Calculated properties

Compound, Space group, Case, Functional, Remark, Result
the reaction PhEt* → cyclo[C(CHCH3)CHCHCHCHCH]* + H* on Ru(0001), -, PhEt: ethylbenzene, harmonic transition-state theory on RPBE//rev-vdW-DF2, -, "log10 of the forward rate constant in s⁻¹ at 200 °C 9.2; log10 of the forward rate constant in s⁻¹ at 300 °C 9.8; log10 of the forward rate constant in s⁻¹ at 400 °C 10.2; 300 °C reverse rate constant per site at unit coverages, log10(k/s⁻¹) 7.1; common logarithm of the reaction probability per molecule striking the surface from the gas at 300 °C -3.6"
amorphous Ga-Zn oxide (Ga:Zn = 1:2), -, "O atom (bonded to 2 Ga and 2 Zn; 2.81 Å from the defect) at an O vacancy holding one H (charge -1; as H on metal; the missing O was bonded to 2 Ga and 2 Zn; nearest metals Ga at 1.8 Å, Zn at 2.6 Å, Zn at 2.8 Å, Zn at 3.3 Å and Zn at 3.4 Å)", HSE06 on r2SCAN geometries, "such values missed their lab check; a learned potential made the glass; metals trap two of the electrons, and in HSE06 such forms are almost never as stable as charge +1; includes a lasting rearrangement of the glass; the sign means little, as η is near 1", ¹⁷O QCC (C_Q) 2.61 MHz
bare amorphous InGaZnO4, -, "surface Zn atom (bonded to 3 O, and to Cl of the adsorbate; 1.6 Å below the adsorbate-free surface's top heavy atom) beside intact adsorbed TaCl5, coverage 0.86 per nm²", r2SCAN+rVV10, "one small patch, and a learned potential made the glass; partly dissociated, with a bond stretched by over 18%; a bond of the surface opens", Zn-O bond length (min) 1.90 Å; longest Zn–O bond length 2.04 Å; surface–adsorbate Zn–Cl bond length 2.30 Å
NiF₂(110), -, "reaction Ni* + 2 F* + 2 HCl(g) → Ni vacancy + NiCl2(g) + 2 HF(g) at a top Ni atom (originally bonded to 5 F), surface unit cell of 1.20 nm²", RPBE//r2SCAN+rVV10, r2SCAN+rVV10 missed its lab check on which materials etch, "overall reaction energy, normalized per atom removed 1.60 eV"
an extra Li atom in amorphous Al3O3N, -, "charge +1, mean over cells", RPA on r2SCAN's orbitals, not checked against measurements; a learned potential made the glass; from 1 of 2 cells, Em − Em(r2SCAN) for migration 10 Å from the lowest site -0.01 eV
(010) 180° domain wall in orthorhombic Pca21 ZrO₂, -, "unflipped tetragonal pattern, in-register polar layers, under +1.5% (a) and 0% (b) strain orthogonal to the polar axis", r2SCAN+rVV10, not checked against measurements, "calculated bandgap (of a single domain, on the supercell's k-mesh) 4.38 eV; calculated bandgap (with the walls, on the supercell's k-mesh) 4.32 eV; upward shift of the valence band top from its single-domain position 0.10 eV; conduction band edge relative to a single domain's 0.04 eV"
reaction Co(iPr-dad)2(g) + Si2H6(g) → CoSi2(s) + 8/3 CH3CCH(g) + 2 CH3CN(g) + C2H4(g) + 2 HCN(g) + 23/3 H2(g), -, "iPr-dad: 1,4-diisopropyl-1,4-diazabutadiene", ωB97M(2) with measured sublimation enthalpies and rev-vdW-DF2's formation energy of the solid, the same calculation in ωB97M-V missed its lab check, enthalpy of reaction at 298 K 8.41 eV
zinc-blende InAs, "F4̄3m, no. 216", point defect I_As, DD-RSH-CAM, a further charge may be stable; this method missed its lab check, most positive stable charge state 2 e; lowest charge state that is stable 0.00 e
clean W(110), -, "reaction [C2H6N]* + HfCl4 → Cl* + [C2H6N]HfCl3 at a full inhibitor layer of tris(dimethylamino)(methyl)silane (bound by SiMe(NMe2)3 → SiC5H15N2* + C2H6N*; 1.3 per nm²), 1.48 nm² surface unit cell", r2SCAN+rVV10, not checked against measurements, "ΔE_rxn (separated reactants → adsorbed products) -1.04 eV; reaction energy including product desorption, relative to the separated reactants -0.36 eV"
one Au adatom on free-standing monolayer 1H-MoS₂ with one Mo replaced by Re, -, "adsorbed state, 81-atom supercell of the sheet", HSE06+rVV10 on r2SCAN+rVV10 geometries, -, E_HOMO vs. vacuum level on the side with the atom -5.06 eV; LUMO energy relative to the vacuum level on the atom's side -4.43 eV
"Ni at the Cu/β-Si₃N₄ coincidence phase boundary, (111) plane of Cu against (0001) plane of β-Si₃N₄", -, "interfacial solute density of one atom per 0.50 nm², 9:1 surface cells in coincidence at 0°, Si₃N₄ side strained by -0.3% and -0.3%", PBEsol, "not checked against measurements; an idealized interface, with no sites tried inside the Si3N4", "impurity segregation energy from substitutional solution in bulk copper, energetically most favourable site (negative if bound) -0.30 eV"
non-crystalline In–Ga–Zn oxide with [In]:[Ga]:[Zn] = 2:1:1, -, "O atom (bonded to 2 In, 1 Ga and 1 Zn; 3.84 Å from the defect) at an O vacancy (charge +2; the missing O was bonded to 4 In; nearest metals In at 2.1 Å, In at 2.5 Å, In at 2.6 Å, In at 2.7 Å and Zn at 3.6 Å)", HSE06 on r2SCAN geometries, such values missed their lab check; a learned potential made the glass, ¹⁷O QCC (C_Q) 2.67 MHz
amorphous SiO₂ surface model (OH coverage = 4.1 nm⁻²), -, "band of the bend of OH bonded to Si (mixed with the Si-O stretch of OH bonded to Si; motion of the slab's own bonds; the lower in wavenumber of 2 such; one mode per cell) at the reacting site before the step O-SiHCl2* + H2O → O-SiHCl(OH)* + HCl (earlier: SiHCl3 binds at O-H and loses Cl as HCl), 1.5 nm² supercell", PBEsol, "such values missed their lab check in r2SCAN+rVV10; one small patch, and a learned potential made the glass", ω_harm 1062 cm⁻¹
β-Si3N4(0001) with 6.0 NH2 and 6.0 NH per nm², -, "reaction N-H* + SiMe3(NEt2) → N-SiMe3* + HNEt2 (first ligand exchange), 1.50 nm² cell", rev-vdW-DF2//r2SCAN+rVV10, r2SCAN+rVV10 missed its lab check on barriers; a higher saddle may lie on the way; includes a rearrangement after desorption, effective energy barrier including the desorption step (largest climb from any state to any later state) 1.77 eV
"free-standing GeO₂(101) thin film (rutile, P42/mnm, 6 cation layers)", -, "2×1 supercell, 1 NH₃ adsorbed on each surface per 46 Å² cell", r2SCAN on r2SCAN+rVV10 geometries, not checked against measurements; sensitive to the arrangement of H, magnitude of the vacuum-level step across the film 0.00 eV
atomic H adsorbed on Ir(111) precovered with 5.6 CO per nm², -, 1.61 nm² cell, rev-vdW-DF2, this method missed its lab check on clean surfaces; the clean surface's cell may differ in width, change in E_ads with respect to the pristine surface (positive = less strongly bound) 0.06 eV
amorphous In-Zn oxide (In:Zn = 1:2), -, "Zn atom (neighbours O at 1.96, 2.04, 2.08 and 2.09 Å; H at 1.73 Å; nearest metal Zn at 2.60 Å; 1.73 Å from the defect) at interstitial H (charge -1; as H on metal; nearest metals Zn at 1.7 Å, Zn at 1.7 Å, Zn at 1.8 Å, Zn at 2.8 Å and In at 3.2 Å)", LAK on r2SCAN geometries, such values missed their lab check; a learned potential made the glass; it may ionize in a larger cell; usually not the lowest form at this charge, C_Q(⁶⁷Zn) 19.1 MHz; electric-field-gradient (EFG) asymmetry η 0.84
B at an interstitial site of the Σ9(221)[11̄0] STGB in RuAl with the CsCl structure, -, areal solute density 1.25 atoms/nm², RPBE, not checked against measurements, "segregation energy at the most favourable site relative to the corresponding bulk RuAl site, negative if bound -1.57 eV"
non-crystalline In–Ga–Zn oxide with [In]:[Ga]:[Zn] = 10:1:1, -, "In atom (bonded to 4 O at 2.01 to 2.10 Å), non-defective cell, melt-quench realization 4", r²SCAN, "such values missed their lab check, which had only other elements; a learned potential made the glass", quadrupole coupling constant C_Q of ¹¹⁵In 333 MHz; electric-field-gradient (EFG) asymmetry η 0.31
"HfO₂:Ca (Pca2₁, 3.12% cation-site substitution, 1.56% of O sites vacant for charge balance)", -, "(001)-oriented film at -3% biaxial strain, single Hf₃₁CaO₆₃ special quasirandom structure, lowest unconstrained polarization-switching path found for 32 formula units", HSE06 on r2SCAN+rVV10 geometries, -, calculated bandgap (at the transition state) 5.37 eV
intermediate of the gas-phase ligand exchange Co(acac)2 + BH3 → CoH(acac) + BH2OC(CH3)(CHC(CH3)(O)), -, "quartet, with both the old and the new bonds; acac: acetylacetonate", ωB97M-V//ωB97X-D3(BJ), not checked against measurements, "enthalpy minus the summed enthalpies of the isolated reactants, all at 298 K -81.6 kJ mol⁻¹"
As_Se in free-standing monolayer InSe, -, -, dielectric-dependent range-separated hybrid r2SCAN, -, "maximum stable charge state 1 e; stable charge state, min. -1 e"
Zn substituting for one Al atom at a depth of 4.1 Å in Al/Co-terminated CoAl(110), -, -, RPBE on rescaled rev-vdW-DF2 geometries, the same calculation in rev-vdW-DF2 missed its lab check on pure metals, Zn_Al defect formation energy with chemical potentials from solid Zn and solid Al 1.21 eV
aqueous oxidation of the Si-H bond of Si(SiH3)3-H (a cluster model of silicon) by H2O2 with NH3, -, "stepwise oxidation mechanism, with 3 additional explicit waters, etchant as a preformed complex at 1 M", ωB97M-V/SMD//B3LYP-D4, "this method missed its lab check; probably too high, as this functional overestimates saddles with a long O-O bond", "Gibbs free energy of TS2 (H–O bond formation, Si–H and O–O bond cleavage) relative to the separated reactants at 25 °C 128.3 kJ mol⁻¹"
added lithium atom in amorphous SiOₓ at x = 1.75, -, "defect charge +1, ensemble average over cells", RPA on r2SCAN's orbitals, not checked against measurements; the glass is a bond-switching model; from 1 of 2 cells, Em − Em(r2SCAN) for migration 10 Å from the lowest site 0.01 eV
non-crystalline In–Ga–Zn oxide with [In]:[Ga]:[Zn] = 1:4:1, -, "Ga atom (bonded to 4 O; to 5 O without the defect; 2.73 Å from the defect) at interstitial H (charge +1; as a hydroxyl; nearest metals Ga at 2.5 Å, Ga at 2.5 Å, Ga at 2.7 Å, Ga at 2.7 Å and Ga at 2.8 Å)", r²SCAN, such values missed their lab check; a learned potential made the glass, gallium-71 quadrupolar coupling C_Q 21.2 MHz; electric-field-gradient (EFG) asymmetry η 0.36
non-crystalline In–Ga–Zn oxide with [In]:[Ga]:[Zn] = 5:1:3, -, "O atom (neighbours Zn at 2.06 Å (which has 5 O), In at 2.09 Å (5 O), In at 2.12 Å (6 O), In at 2.46 Å (5 O)), no defects, quench #3, broadening = 1 eV, energy calibrated to expt. ZnO peak", LAK with a full core hole on r2SCAN geometries, not checked against measurements; a learned potential made the glass, peak absorption cross section at the oxygen K edge (1st peak out of 2) 0.92 Mb; O K-edge XAS peak cross-section (peak 2 of 2) 0.74 Mb
MoCp(CO)2(NO) adsorbed on Mo(111), -, -, detailed balance with unit sticking on r2SCAN+rVV10//rev-vdW-DF2, the same calculation in rev-vdW-DF2 missed its lab check on binding energies, log10 of the desorption rate constant in s⁻¹ at 200 °C -46.5; log10 of the desorption rate constant in s⁻¹ at 300 °C -34.9; log10 of the desorption rate constant in s⁻¹ at 400 °C -26.7
gaseous C2F6, -, name: hexafluoroethane, CCSD(T)//ωB97X-D3(BJ), not checked against measurements; the ion is at best metastable, AEA to a markedly elongated anion structure -1.07 eV; vertical electron detachment energy of the strongly stretched anion 2.51 eV
"bare Ge(100), with buckled dimers (p(2×2))", -, "N atom (in C3H8N; bonded to 2 C, and to Ge of the surface) of the adsorbed product of the step Hf(NEtMe)4 → Hf(NEtMe)3* + NEtMe*, coverage 0.78 per nm²", r2SCAN on r2SCAN+rVV10 geometries, the product may have lower forms, "atoms-in-molecules (AIM) charge on N in the ground state -1.31 e; atoms-in-molecules (AIM) charge on N with the core vacancy present and its charge counted -1.20 e; number of electrons gained by the adsorbate on core-hole formation from Bader analysis, which overestimates the charge transfer 0.29"
NH3 adsorbed on bare amorphous Al2O3, -, "coverage 0.90 per nm², intact", r2SCAN+rVV10, "one small patch, and a learned potential made the glass", shortest bond from adsorbate N to surface Al 2.00 Å; maximum adsorption-induced N–H bond length change 0.005 Å
gaseous AlH(tBu), -, name: (tert-butyl)hydridoaluminium, PBE0-D3(BJ)//ωB97X-D3(BJ), not checked against measurements, ionization energy without geometry relaxation 7.09 eV; EA (vertical) 0.65 eV; EA_adiab 1.01 eV; anion vertical detachment energy 1.24 eV